MS2 gives a free-standing 2D crystal of Bi$_2$SeTe$_2$ (parallel bilayer, Te-on-Bi stacking) (remark: doubtful) an ionization potential of 5.88 eV. PBE+D3(BJ) gives a free-standing 2D crystal of GaInO$_2$ a unit-cell parameter a of 3.252 Å, an avg. NN distance r$_{NN}$ of 2.039 Å and a height difference Δz between the highest and lowest atoms of 4.240 Å. LDA gives a free-standing 2D crystal of CoTe$_2$ (bilayer, 0° twist, Te over deeper-lying Te) a DOS within ~0.2 eV of E$_F$ of 0.529 states/eV per atom and an interlayer binding energy of the bilayer of 0.657 J m-2. PBE gives YScN2 (R-3m) a calculated E$_{gap}$ of 0.00 eV. PBE+D3(BJ) gives a sheet of CdI2 (two layers, parallel, I over a deeper I) a calculated E$_{gap}$ of 2.34 eV. HSE06@PBE gives a free-standing 2D crystal of Bi$_2$S$_3$ (parallel bilayer, S-on-Bi stacking) an E$_{vac}$ − E$_{CBM}$ of 5.09 eV. optB88-vdW predicts that MoTeSe (R3m) has a calculated E$_{gap}$ of 0.74 eV. MACE-MPA-0 (machine-learned potential) gives PdNiPt$_2$Si$_2$ (P$\bar{4}$m2) ((1,1) superlattice) a formation energy from the elements of -0.64 eV per atom.